Calculated properties

PET-OMAD-S (machine-learned potential) gives Ga2Cu2CaLa (space group P-3m1, trigonal) (remark: doubtful: it relaxed to a cell whose proportions differ from the given one's by over 8%) a shear modulus (Hill average) of 19.77 GPa, a Young's modulus (Hill average) of 52.92 GPa, an elastic constant C11 of 110.2 GPa, an elastic constant C12 of 59.33 GPa, an elastic constant C13 of 47.26 GPa and an elastic constant C33 of 45.51 GPa.
optB86b-vdW predicts that PdMg2 (space group I4/mmm, tetragonal) (using the Ti2Pd cell parameters) (remark: without LO-TO splitting) has a highest zone-center phonon frequency of 352 cm⁻¹.
PET-MAD-S 1.6 (machine-learned potential) gives Sn3Ge5 (space group R3m) a formation energy of 0.08 eV per atom.
HSE06 predicts that ScCs2FrF6 (space group I4/m, tetragonal) has a theoretical band gap of 8.05 eV.
r2SCAN gives CuAgCa2As2 (space group P-6m2, hexagonal) a volume of 21.2 Å³ per atom.
HSE06 gives Mn3Mg3Se4Te2 (space group P3m1, trigonal) (biaxially strained by +3% in the (0001) plane) (remark: not the ground state; without LO-TO splitting) a highest zone-center phonon frequency of 300 cm⁻¹.
HSE06 predicts that Sc5C3N (space group P63mc) has a theoretical smallest direct gap of 0.684 eV.
r2SCAN gives Al8As7Sb (space group P-4m2, tetragonal) a theoretical smallest direct gap of 1.441 eV.
HSE06 gives InTaO4 (space group Cmmm) a theoretical band gap of 4.08 eV.
PBEsol predicts that Cu4TiSc3 (space group P4/mmm, tetragonal) has an elastic constant C13 of 85.06 GPa, an elastic constant C33 of 153.5 GPa, an elastic constant C44 of 53.33 GPa, a largest spin moment on one atom of 0.443 μB, a Poisson's ratio (Hill average) of 0.321 and a longitudinal speed of sound in a polycrystal of 5.378 km/s.
r2SCAN+D3(BJ)-ATM predicts that CuRhZrSc (space group F-43m, cubic) has a volume of 17.0 Å³ per atom.
HSE06 gives Mn3N (space group P-6m2, hexagonal) a density of states within about 0.2 eV of the Fermi level of 0.414 states/eV per atom and a mean Fermi velocity of 4.479 10⁵ m/s.